First-principles data

According to transition-state theory on r2SCAN+rVV10, MoCl5 adsorbed on a full inhibitor layer of pinacolborane (bound by HBpin → BC6H12O2* + ½ H2; 2.7 per nm²) on clean W(110) surface (1.48 nm² cell) (remark: not checked against measurements; each molecule is taken to wait as the bound ion; it binds more strongly between the inhibitors; the adsorbed precursor is ionized, so this holds only at about one per cell; with estimated vibrations) has an Arrhenius activation energy Ea,des for desorption of the intact molecule, T = 400 °C of 2.08 eV, a log10 of the pre-exponential for desorption of the adsorbed molecule without reaction, in s⁻¹, at 400 °C of 16.8, a lg(k_des/s⁻¹), molecular desorption, T = 250 °C of -3.2, a lg(k_des/s⁻¹), molecular desorption, T = 400 °C of 1.3 and a lg(k_des/s⁻¹), molecular desorption, T = 550 °C of 4.1.
At the transition-state theory on r2SCAN+rVV10 level, bis(ethylcyclopentadienyl)ruthenium adsorbed on a full inhibitor layer of 3-hexyne (bound by hexyne + H* → C6H11*; 2.7 per nm²) on amorphous MoO3 with 4.1 OH per nm² (a model of molybdenum's native oxide) (1.46 nm² cell) (remark: not checked against measurements; one patch of a glass that a learned potential made; with estimated vibrations) shows an Arrhenius activation energy Ea,des for desorption of the intact molecule, T = 250 °C of 0.57 eV, a log10 of the pre-exponential for desorption of the adsorbed molecule without reaction, in s⁻¹, at 250 °C of 18.2, a lg(k_des/s⁻¹), molecular desorption, T = 150 °C of 11.4 and a lg(k_des/s⁻¹), molecular desorption, T = 250 °C of 12.8.
At the transition-state theory on r2SCAN+rVV10 level, tricarbonyl(trimethylenemethane)ruthenium adsorbed on a full inhibitor layer of acetylacetone (enol) (bound by Hacac + OH* → C5H7O2* + H2O; 2.5 per nm²) on disordered RuO2 layer on Ru(0001), with 3.8 OH per nm² (a model of ruthenium's native oxide) (1.57 nm² cell) (remark: not checked against measurements; one patch of a glass that a learned potential made; with estimated vibrations) shows an Arrhenius activation energy Ea,des for desorption of the intact molecule, T = 250 °C of 0.87 eV, a log10 of the pre-exponential for desorption of the adsorbed molecule without reaction, in s⁻¹, at 250 °C of 17.6, a lg(k_des/s⁻¹), molecular desorption, T = 150 °C of 7.1, a lg(k_des/s⁻¹), molecular desorption, T = 250 °C of 9.2 and a lg(k_des/s⁻¹), molecular desorption, T = 350 °C of 10.5.
At the transition-state theory on optB88-vdW//r2SCAN+rVV10 level, bis(cyclopentadienyl)nickel adsorbed on methyl-functionalized amorphous SiO2 (model of SiOCH) with 2.8 Si-CH3/nm² and 1.4 OH/nm² (1.45 nm² cell) (remark: not checked against measurements; one patch of a glass that a learned potential made; the slab may have a lower form) shows an Arrhenius activation energy Ea,des for desorption of the intact molecule, T = 250 °C of 0.67 eV, a lg(k_des/s⁻¹), molecular desorption, T = 150 °C of 8.4, a lg(k_des/s⁻¹), molecular desorption, T = 250 °C of 9.9, a lg(k_des/s⁻¹), molecular desorption, T = 350 °C of 11.0 and a lg(k_des/s⁻¹), molecular desorption, T = 450 °C of 11.7.
At the transition-state theory on rev-vdW-DF2//r2SCAN+rVV10 level, tetrakis(dimethylamido)hafnium adsorbed on a full inhibitor layer of (dimethylamino)trimethylsilane (bound by SiMe3(NMe2) → SiC3H9* + C2H6N*; 1.1 per nm²), less one molecule per cell, on Ru(0001), with a quarter layer of O in hcp hollows (2×2) (1.76 nm² cell) (remark: not checked against measurements; with estimated vibrations) shows an Arrhenius activation energy Ea,des for desorption of the intact molecule, T = 250 °C of 2.35 eV, a lg(k_des/s⁻¹), molecular desorption, T = 150 °C of -5.6, a lg(k_des/s⁻¹), molecular desorption, T = 250 °C of -0.2 and a lg(k_des/s⁻¹), molecular desorption, T = 350 °C of 3.4.
According to transition-state theory on r2SCAN+rVV10, bis(ethylcyclopentadienyl)ruthenium adsorbed on a full inhibitor layer of butanethiol (bound by BuSH + OH* → C4H9S* + H2O; 5.8 per nm²), less one molecule per cell, on hydroxylated hexagonal La2O3(0001) (10.0 OH/nm²) (1.20 nm² cell) (remark: not checked against measurements; the slab has a lower form; the surface has many forms, and lower ones may exist; with estimated vibrations) has an Arrhenius activation energy Ea,des for desorption of the intact molecule, T = 250 °C of 0.69 eV, a log10 of the pre-exponential for desorption of the adsorbed molecule without reaction, in s⁻¹, at 250 °C of 18.2, a lg(k_des/s⁻¹), molecular desorption, T = 150 °C of 10.0, a lg(k_des/s⁻¹), molecular desorption, T = 250 °C of 11.6 and a lg(k_des/s⁻¹), molecular desorption, T = 350 °C of 12.7.
According to transition-state theory on rev-vdW-DF2//r2SCAN+rVV10, bis(ethylcyclopentadienyl)ruthenium adsorbed on a full inhibitor layer of aniline (bound by aniline + OH* → C6H6N* + H2O; 4.3 per nm²) on a-InGaZnO4 (6.9 OH/nm²) (1.16 nm² cell) (remark: not checked against measurements; one patch of a glass that a learned potential made; the slab has a lower form; with estimated vibrations) has an Arrhenius activation energy Ea,des for desorption of the intact molecule, T = 250 °C of 0.55 eV, a lg(k_des/s⁻¹), molecular desorption, T = 150 °C of 11.6 and a lg(k_des/s⁻¹), molecular desorption, T = 250 °C of 12.9.
At the transition-state theory on rev-vdW-DF2//r2SCAN+rVV10 level, Mo(CO)6 adsorbed on a full inhibitor layer of trichloro(propyl)silane (bound by Si(nPr)Cl3 → SiC3H7Cl2* + Cl*; 1.7 per nm²), less one molecule per cell, on clean TiN(100) (1.78 nm² cell) (remark: not checked against measurements; its electronic state is in doubt; with estimated vibrations) shows an Arrhenius activation energy Ea,des for desorption of the intact molecule, T = 250 °C of 1.01 eV, a lg(k_des/s⁻¹), molecular desorption, T = 150 °C of 6.9, a lg(k_des/s⁻¹), molecular desorption, T = 250 °C of 9.2 and a lg(k_des/s⁻¹), molecular desorption, T = 350 °C of 10.7.